Mn$_2$NiZn(110) surface [P4/mmm], 6.1 Å film; GGA-PBE; work function φ: 4.2 eV
Ti$_2$Ag(001) surface [I4/mmm], 6.0 Å film; GGA-PBE; work function φ: 4.0 eV
CuNi3Sn2, (001) film, about 13 Å thick ({001} on the underlying tetragonal axes), with In for the outermost Sn; GGA-PBE; work function φ: 4.2 eV
TaWMo, (010) thin film, about 14 Å thick (on the ordered crystal's own axes), with Ru for the outermost Mo; AM05; work function φ: 4.3 eV
YCl [R-3m], sheet, 2 layers; PBE+D3(BJ); work function φ: 4.8 eV
TiSi(010) surface [Cmmm], 16.5 Å film; GGA-PBE; work function φ: 3.3 eV
orthorhombic MnP(001) surface [Pnma], 5.8 Å film; LDA; work function φ: 5.1 eV
RuNiAl$_2$(110) surface [P4/mmm], 4.2 Å film; vdW-DF-cx; work function φ: 4.7 eV
Ta2GaAl [Pmmm], (110) surface, 4.6 Å film; GGA-PBE; work function φ: 4.7 eV
NiHI(11$\bar{2}$0) surface [P6$_3$/mmc], 8.8 Å film; GGA-PBE; work function φ: 5.3 eV
TlGaSeTe [R3m], sheet, 1 layer; PBE+D3(BJ) (remark: doubtful); work function φ: 4.7 eV
GaScO3 [P3m1], sheet, 4 layers; PBE+D3(BJ) (remark: doubtful: the k-mesh, or the interpolation on it, may be too coarse); work function φ: 4.2 eV
NiFe(100) surface [C2/m], 16.5 Å film; GGA-PBE; work function φ: 4.8 eV
TaTe$_4$(110) surface [P4/mcc], 18.4 Å film; r²SCAN; work function φ: 3.9 eV
rutile MoO$_2$(001) surface, 7.9 Å film; LDA; work function φ: 4.4 eV [lab value: MoO2 (P21/c): work function = 5.9 eV (photoemission spectroscopy)]
NiSi, (001) thin film, about 11 Å thick, with Ge for the outermost Si; GGA-PBEsol; work function φ: 4.6 eV
HfNbCN(11$\bar{2}$0) surface [R3m], 4.8 Å film; GGA-PBE; work function φ: 3.7 eV
CuBiOTe(100) surface [P4/nmm], 4.0 Å film; GGA-PBEsol; work function φ: 3.7 eV
Ti$_2$HgSn, (110) thin film, about 7 Å thick ({101} on the underlying tetragonal axes), with Pb for the outermost Hg; GGA-PBEsol; work function φ: 4.1 eV
NbS(11$\bar{2}$0) surface [P$\bar{6}$m2], 6.5 Å film; r²SCAN; work function φ: 4.0 eV
BaFe2S3 [Cmcm], (110) surface, 13.6 Å film; GGA-PBE (remark: doubtful); work function φ: 3.4 eV
ZnSiCS(11$\bar{2}$0) surface [R3m], 4.9 Å film; GGA-PBEsol; work function φ: 4.6 eV
TaNbP4 [Cm], (010) surface, 6.5 Å film; PW91; work function φ: 4.3 eV
TaNbC$_2$(110) surface [P4/mmm], 6.7 Å film; optB88-vdW; work function φ: 3.8 eV
Cu$_2$Al$_3$(10$\bar{1}$1) surface [R$\bar{3}$m], 9.8 Å film; GGA-PBE; work function φ: 4.2 eV
CoAuIn4 [R-3m], (11-20) surface, 6.8 Å film; GGA-PBE; work function φ: 4.2 eV
ZrMoS$_4$ [Cm], 2D form, 2 layers; PBE+D3(BJ); work function φ: 6.2 eV
CoNi2Al2 [Imm2], (010) surface, 7.0 Å film; GGA-PBE; work function φ: 4.6 eV
rutile VO$_2$(100) surface [P4$_2$/mnm], 6.8 Å film; r²SCAN; work function φ: 6.0 eV [lab value: VO2 (P21/c): work function = 4.81 eV]
MnIrB$_4$(110) surface [Pmm2], 7.3 Å film; GGA-PBE (remark: doubtful); work function φ: 5.2 eV
Li$_2$AuGa(110) surface [F$\bar{4}$3m], 8.7 Å film; PBE+rVV10L; work function φ: 3.9 eV
RhNiAl$_2$(110) surface [P4/mmm], 8.3 Å film; GGA-PBEsol; work function φ: 4.8 eV